[rMS-RPBEl] alpha-BaZrP2O8 (C2/m): energy of formation = -2.77 eV per atom
[PET-OMat-S (machine-learned potential)] Pt₄Ag (#166): energy of formation = -0.01 eV per atom
[OFR2] CuNbAl₂ (#123): energy of formation = -0.37 eV per atom
[HSE06] MnHgS₂ (#26) (remark: not the ground state): energy of formation = -0.71 eV per atom